bare InP (110) surface, reaction Ga(CH3)3(g) → Ga(CH3)2* + CH3* (dissociative adsorption; Ga(CH3)2 goes to the P atom and CH3 to the In atom) at two top atoms that face each other across a trough (bare In and bare P), 1.47 nm² cell | r²SCAN+rVV10 | Ga–P interatomic distance for the new bond in the product structure: 2.41 Å | C–In interatomic distance for the new bond in the product structure: 2.26 Å